DFT results

| formula | case | functional | remark | Ga 1s XPS binding energy shift (initial-state approximation) referenced to the mean of all Ga sites in the defect-free film [eV] | ΔE$_B$(Ga 1s, initial state) with respect to the same site in the defect-free cell [eV] |
|---|---|---|---|---|---|
| amorphous 2:1:3 indium-gallium-zinc oxide | Ga atom (bonded to 4 O; 3.46 Å from the defect) at interstitial H (charge -1; as a hydroxyl; nearest metals Zn at 2.3 Å, Zn at 2.3 Å, Zn at 2.5 Å, Zn at 2.6 Å and Zn at 2.8 Å) | r²SCAN | not checked against measurements; a learned potential made the glass; metals trap two of the electrons, and in HSE06 such forms are almost never as stable as charge +1; includes a lasting rearrangement of the glass; without the cell's charged background, about 0.2 eV higher per unit of positive charge; with the core hole its sign may differ | -0.20 | 0.00 |
| amorphous oxide of In and Ga in the atomic ratio 1:5 | Ga atom (bonded to 4 O; to 5 O without the defect; 2.59 Å from the defect) at interstitial H (charge -1; as a hydroxyl; nearest metals Ga at 2.3 Å, Ga at 2.5 Å, Ga at 2.6 Å, Ga at 2.7 Å and Ga at 2.7 Å) | r²SCAN | not checked against measurements; a learned potential made the glass; metals trap two of the electrons, and in HSE06 such forms are almost never as stable as charge +1; includes a lasting rearrangement of the glass; without the cell's charged background, about 0.2 eV higher per unit of positive charge; with the core hole its sign may differ | -0.07 | 0.22 |